First-principles data

We ran DFT-r2SCAN on AlCu6Zn3 (P2_1/m, monoclinic) and found that its magnetization M is 0.00 μB per atom.
We ran DFT-r2SCAN on Ga2Mg3O6 (Pmc2_1, orthorhombic) and found that its magnetization M is 0.00 μB per atom.
When Ni3Ta4 (P6/mmm, hexagonal) is calculated with DFT-PBEsol, the magnetization M is 0.00 μB per atom.
We ran DFT-r2SCAN on Bi3O7Sb (P-1, triclinic) and found that its magnetization M is 0.00 μB per atom.
We ran DFT-r2SCAN on sulfospurrite (Ca5O12SSi2) and found that its magnetization M is 0.00 μB per atom.
We ran DFT-PBEsol on zinc-blende InSb (F-43m) and found that its magnetization M is 0.00 μB per atom.
We ran DFT-PBEsol on CCr3 (Pnma, orthorhombic) and found that its magnetization M is 0.00 μB per atom.
We ran DFT-HSE06 on La8Ga7MoO24 (P-1) and found that its magnetization M is 0.07 μB per atom.
When CeNi2Ga (Pnma) is calculated with r²SCAN+rVV10, the magnetization M is 0.00 μB per atom.
When Bi15AlZr8O40 (P1) is calculated with r²SCANh, the magnetization M is 0.00 μB per atom.
When O3ScSr2 (Immm, orthorhombic) is calculated with DFT-r2SCAN, the magnetization M is 0.00 μB per atom.
We ran DFT-r2SCAN on CaCo9Lu2 (R-3m, rhombohedral) and found that its magnetization M is 1.12 μB per atom.
When FeSn2Zr6 (P-62m, hexagonal) is calculated with DFT-r2SCAN, the magnetization M is 0.00 μB per atom.
We ran r²SCAN+rVV10 on Ce2ZnBi4 (P-4m2) and found that its magnetization M is 0.01 μB per atom.
We ran DFT-r2SCAN on BeHfTe (Cmcm) and found that its magnetization M is 0.00 μB per atom.
When K2Se2 (P-62m) is calculated with r²SCAN+rVV10, the magnetization M is 0.00 μB per atom.
When AlCa3Sb3 (Pnma, orthorhombic) is calculated with DFT-r2SCAN, the magnetization M is 0.00 μB per atom.
We ran DFT-r2SCAN on ScSe6Te2Zr4 (C2/m, monoclinic) and found that its magnetization M is 0.00 μB per atom.
We ran DFT-r2SCAN on Ba3GaO5 (I4/mcm, tetragonal) and found that its magnetization M is 0.11 μB per atom.
When S32Si15Ti (I-4, tetragonal) is calculated with B3LYP, the magnetization M is 0.00 μB per atom.
When CoGa3Mg2 (P6_3/mmc, hexagonal) is calculated with DFT-r2SCAN (remark: the magnetic order is undecided), the magnetization M is 0.07 μB per atom.
When Mn3Co2 (R-3m) is calculated with DFT-r2SCAN, the magnetization M is 0.00 μB per atom.
When Zr2MoO6 (P-1) is calculated with r²SCAN+U (remark: the magnetic order is undecided), the magnetization M is 0.22 μB per atom.
When Cd7CrHg8S8Te8 (P1, triclinic) is calculated with r²SCAN+rVV10 (remark: the magnetic order is undecided), the magnetization M is 0.12 μB per atom.